Calculated properties

crystal & symmetry & system & method & remark & result \\
\hline
hexagonal MgLuZn & P-62m, #189 & on the lattice of MgLaZn & BEEF-vdW & - & DOS within ~0.2 eV of EF 0.818 states/eV per atom \\
orthorhombic ordered Ta0.5Nb0.5Au4 & Cmmm, #65 & - & PBEsol & - & DOS within ~0.2 eV of EF 0.449 states/eV per atom \\
tetragonal ZnPd5As & P4/mmm, #123 & - & AM05 & - & DOS within ~0.2 eV of EF 0.412 states/eV per atom \\
monoclinic ordered Mo0.25W0.75 & P2/m, #10 & - & rMS-RPBEl & - & DOS within ~0.2 eV of EF 0.469 states/eV per atom; mean magnitude of the group velocity on the Fermi surface 7.578 10⁵ m/s \\
tetragonal Y2LuCrO & P4/mmm, #123 & at 15 GPa & PBEsol+SOC & - & DOS within ~0.2 eV of EF 0.849 states/eV per atom; highest spin moment of any atom 3.191 μ_B; largest absolute orbital contribution to an atom's magnetic moment 0.052 μ_B \\
hexagonal LaRhGe & P-6m2, #187 & - & LDA & - & DOS within ~0.2 eV of EF 0.974 states/eV per atom; mean magnitude of the group velocity on the Fermi surface 3.376 10⁵ m/s \\
GaSbAs2 & R-3m & on the lattice of GaAlAs2 & r²SCAN & - & DOS within ~0.2 eV of EF 0.272 states/eV per atom; mean magnitude of the group velocity on the Fermi surface 13.89 10⁵ m/s; intraband plasma frequency ωp (isotropic average) 9.069 eV; intraband plasma frequency ωp (E ∥ ab) 8.917 eV; free-carrier plasma energy in the c direction 9.367 eV; direction-averaged ρλ 9.139 10⁻¹⁶ Ω m² \\
hexagonal Pt3In & P63/mmc, #194 & - & LDA & - & DOS within ~0.2 eV of EF 0.850 states/eV per atom \\
hexagonal ScHf3Zr2 & P-62m, #189 & - & MS-B86bl & - & DOS within ~0.2 eV of EF 0.679 states/eV per atom \\
SrMgPdSi2 & I-4m2 & - & r²SCAN & - & DOS within ~0.2 eV of EF 0.299 states/eV per atom; intraband plasma frequency ωp (isotropic average) 4.401 eV; intraband plasma frequency ωp (E ∥ ab) 4.444 eV; free-carrier plasma energy in the c direction 4.314 eV; direction-averaged ρλ 18.20 10⁻¹⁶ Ω m²; in-plane ρλ product 18.49 10⁻¹⁶ Ω m² \\
hexagonal Mo2P3 & P-6m2, #187 & +1.5% biaxial strain in the (0001) plane & HSE06 & - & DOS within ~0.2 eV of EF 0.142 states/eV per atom; ΔE vs. the undeformed cell 6.648 meV atom⁻¹; mean biaxial stress (tension positive) 4.546 GPa \\
rhombohedral NbMo2CrO6 & R3, #146 & - & vdW-DF-cx & doubtful & DOS within ~0.2 eV of EF 0.303 states/eV per atom; spin polarization P close to the Fermi level -38.86 %; highest spin moment of any atom 2.199 μ_B \\
Ca2La4Mn2ON & I4/mmm & - & LDA & - & DOS within ~0.2 eV of EF 1.193 states/eV per atom; spin polarization P close to the Fermi level -24.21 %; highest spin moment of any atom 3.733 μ_B \\
tetragonal CuO & P42/mmc, #131 & -1.2% uniaxial strain along [001] & SCAN & - & DOS within ~0.2 eV of EF 0.526 states/eV per atom; mean magnitude of the group velocity on the Fermi surface 3.134 10⁵ m/s \\
tetragonal WPd3 & I4/mmm, #139 & +2% uniaxial strain along [110], other dimensions held & SCAN & - & DOS within ~0.2 eV of EF 0.611 states/eV per atom; mean magnitude of the group velocity on the Fermi surface 4.249 10⁵ m/s \\
Sc2NbZn & P4/mmm & -1.2% biaxial strain in the (100) plane & PBEsol+SOC & - & DOS within ~0.2 eV of EF 0.914 states/eV per atom; mean magnitude of the group velocity on the Fermi surface 2.918 10⁵ m/s \\
tetragonal TiGe2 & I4/mmm, #139 & on the lattice of MoGe2 & MS2 & - & DOS within ~0.2 eV of EF 0.825 states/eV per atom; mean magnitude of the group velocity on the Fermi surface 4.554 10⁵ m/s \\
rhombohedral ordered Ba0.5Sr0.5F & R-3m, #166 & +1.5% biaxial strain in the (0001) plane & optB86b-vdW & - & DOS within ~0.2 eV of EF 0.273 states/eV per atom; ΔE vs. the undeformed cell 2.325 meV atom⁻¹; mean biaxial stress (tension positive) 0.988 GPa \\
HfNbSi & Ima2 & on the lattice of HfWSi & AM05 & - & DOS within ~0.2 eV of EF 0.558 states/eV per atom \\
SrMgAg & I4/mmm & - & PBEsol & - & DOS within ~0.2 eV of EF 0.720 states/eV per atom; intraband plasma frequency ωp (isotropic average) 4.750 eV; intraband plasma frequency ωp (E ∥ ab) 5.274 eV; free-carrier plasma energy in the c direction 3.472 eV; direction-averaged ρλ 14.49 10⁻¹⁶ Ω m²; in-plane ρλ product 12.12 10⁻¹⁶ Ω m² \\
Y3Al4Ge2 & P-62m & - & HSE06 & - & DOS within ~0.2 eV of EF 0.354 states/eV per atom \\
NbCu & Cmcm & - & r²SCAN & - & DOS within ~0.2 eV of EF 0.630 states/eV per atom; intraband plasma frequency ωp (isotropic average) 5.520 eV; direction-averaged ρλ 9.101 10⁻¹⁶ Ω m² \\
tetragonal Ta8Al & I4/mmm, #139 & +1% biaxial strain in the (001) plane & WC & - & DOS within ~0.2 eV of EF 1.079 states/eV per atom \\
tetragonal LuMo5 & P4/mmm, #123 & +0.5% uniaxial strain along [100] & HSE12+SOC & - & DOS within ~0.2 eV of EF 0.572 states/eV per atom; ΔE vs. the undeformed cell 0.416 meV atom⁻¹; stress along the uniaxial loading direction (positive for tension) 1.553 GPa \\